Computed values

r²SCAN run on C2H3O7PU [P2_1/c, #14], U 4f core electrons, reference: uranium, in space group 63 finished: binding energy from the valence band top = 379.76 eV, binding energy shift = 2.36 eV, initial state part of the shift = -0.20 eV, screening part of the shift = 2.56 eV
r²SCAN run on double perovskite Ca2TiSiO6, Si 2p core electrons, reference: silicon, in space group 227 finished: binding energy from the valence band top = 100.34 eV, binding energy shift = 1.55 eV, initial state part of the shift = -0.01 eV, screening part of the shift = 1.56 eV
r²SCAN run on kesterite copper zinc tin sulfide, Zn 2p core electrons, reference: zinc, in space group 194 finished: binding energy from the valence band top = 1021.93 eV, binding energy shift = 0.13 eV, initial state part of the shift = -0.83 eV, screening part of the shift = 0.96 eV
HSE run on AgMg2AlSe4 [I-42m], Se 3d5/2 core level finished: binding energy from the valence band top = 52.32 eV